optB88-vdW//rev-vdW-DF2 gives the reaction Rh(CO)* → Rh* + CO* on Si-terminated MnP-type RhSi(011) (axes b < a < c) precovered with 2.5 Cl per nm² (1.58 nm² cell) (remark: this method puts whole depositions too far uphill) a reaction energy relative to isolated adsorbed species, without coadsorbate interactions of 0.75 eV.

RPBE//r²SCAN+rVV10 gives the reaction O-H* + O-Zr(OH)3* → (O)2Zr(OH)2* + H2O (condensation; following O-H* + ZrCl4 → O-ZrCl3* + HCl and then O-ZrCl3* + H2O → O-ZrCl2(OH)* + HCl and then O-ZrCl2(OH)* + H2O → O-ZrCl(OH)2* + HCl and then O-ZrCl(OH)2* + H2O → O-Zr(OH)3* + HCl; the grafted Zr is bonded to one O and one OH of the surface) on a-SiO2 (4.1 OH/nm²) (1.45 nm² cell) (remark: not checked against measurements; may be largely strain; one patch of a glass that a learned potential made) a reaction energy ΔE with the products at infinite separation of 0.39 eV, a ΔE_rxn to the adsorbed products, prior to product desorption of 0.35 eV and an energy cost of releasing the product molecule from the surface into the gas phase of 0.04 eV.

HSE06-D3(BJ)//r²SCAN+rVV10 predicts that the etch step (*F)(*PH)GaF2 → the surface without it + GaF3(g) (GaF3 leaving; once the site has reacted with 3 HF) on unpassivated GaP(110) surface (1.25 nm² cell) (remark: not checked against measurements; it's only for a move to another site) has a ΔE_rxn (to adsorbed products) of 0.05 eV.

optB88-vdW//rev-vdW-DF2 predicts that the reaction Rh(acac)(CO)2* → Rh(CH3C(O)CHC(CH2)O)(CO)2* + H* on Rh(100) (acac: acetylacetonate) (remark: this method puts whole depositions too far uphill) has a reaction energy relative to isolated adsorbed species, without coadsorbate interactions of -0.08 eV.

rev-vdW-DF2 gives *CCHCH2CHCCHCH2CO + *O → *CCHCH2CHCCHCHCO + *OH on Pt(111) (remark: not checked against measurements) a reaction energy relative to isolated adsorbed species, without coadsorbate interactions of -0.15 eV.

RPBE//r²SCAN+rVV10 predicts that the reaction O-H* + O-SiH3* → (O)2SiH2* + H2 (later ligand exchange; following O-H* + SiH3(NiPr2) → O-SiH3* + HNiPr2; the grafted Si is bonded to two O of the surface) on hydroxylated monoclinic HfO2(-111) surface bearing 2.3 terminal OH and 2.3 bridging OH per nm² (1.31 nm² cell) (remark: not checked against measurements) has a reaction energy ΔE with the products at infinite separation of -0.68 eV, a reaction energy, separated-product limit, at the best site found of -0.89 eV and a ΔE_rxn to the adsorbed products, prior to product desorption of -0.16 eV.

optB88-vdW//rev-vdW-DF2 predicts that the reaction Zr(C2H4)Cp2Cl* → ZrCp2Cl* + C2H4* on Al-terminated D023-ZrAl3(110) (remark: this method puts whole depositions too far uphill) has a reaction energy relative to isolated adsorbed species, without coadsorbate interactions of -0.50 eV.

r²SCAN on r²SCAN+rVV10 geometries predicts that the reaction Zr-O + NH3 → Zr-NH2 + H-O of one molecule with one Zr-O bond in glassy ZrSiO4 (at one 2.24 Å bond picked as typical, with the attacked Zr bonded to 6 O, and the leaving O to 1 Si and 2 Zr at angles of 106° and 129° to the bond) (remark: the same calculation in r2SCAN+rVV10 missed its lab check on reaction energies; a learned potential made the glass; other bonds change too; the search is unsure in glasses with a metal; the attacked bond doesn't fully break) has a ΔE_r with respect to the isolated gas molecule and the empty glass host (exothermic if < 0) of 1.46 eV.